Calculated properties

When La3Pd8Ga3 (C2/m) is calculated with r2SCAN, the states at the Fermi level per eV per atom of its element (La 5d) is 0.52, the states at the Fermi level per eV per atom of its element (La 4f) is 0.065, the states at the Fermi level per eV per atom of its element (Pd 4d) is 0.16, the states at the Fermi level per eV per atom of its element (Ga 4s) is 0.063 and the states at the Fermi level per eV per atom of its element (Ga 4p) is 0.45.